{"compound": "C", "space_group": "I41/amd", "system": "oxygen at a substitutional site, -1% biaxial strain in the (001) plane, 1/32 doping", "method": "SCAN", "remark": "doubtful: it includes the strain energy of another functional's geometry", "energy of substitution [eV]": 5.91}
{"compound": "Li8Au4Ga2AsP", "space_group": "Pm", "method": "r²SCAN", "remark": "doubtful: it includes the strain energy of another functional's geometry", "ΔH_f [eV/atom]": -0.55}
{"compound": "(11-20) ScCu2GaO4 surface", "space_group": "P-3m1", "system": "4.6 Å thin film", "method": "HSE06", "calculated band-gap energy [eV]": 2.14}
{"compound": "Ta4VC5", "space_group": "R-3m", "system": "P substituting for C (site 1 of 3), 20% P", "method": "PBEsol", "DOS near E_F (about ±0.4 eV) [states/eV per atom]": 0.536}
{"compound": "Sn2Si4CGe5", "space_group": "P1", "system": "neutral germanium self-interstitial, 24-atom supercell", "method": "r²SCAN", "largest displacement of a host atom [angstrom]": 0.526}
{"compound": "GaAlS3", "space_group": "C2/m", "system": "(100) surface, 22.7 Å film", "method": "HSE06@PBE", "calculated band-gap energy [eV]": 1.85}
{"compound": "(11-20) TlBiSeTe surface", "space_group": "R3m", "system": "6.6 Å thin film", "method": "optB88-vdW", "remark": "doubtful: it includes the strain energy of another functional's geometry", "surface energy per unit area [J/m²]": 0.55}
{"compound": "ordered Si0.375Ge0.625", "space_group": "P-43m", "method": "r²SCAN", "atomic volume [A^3/atom]": 21.8}